[r2SCAN] amorphous indium zinc oxide with an atomic In:Zn ratio of 1:5, Zn atom (bonded to 3 O at 1.89 to 1.93 Å), defect-free, quenched sample 6 (remark: such values missed their lab check; a learned potential made the glass): quadrupole coupling C_Q of ⁶⁷Zn = 50.9 MHz, field-gradient asymmetry η = 0.17